Aurivillius-phase calcium bismuth niobate by r2SCAN => E_f -2.5 eV/atom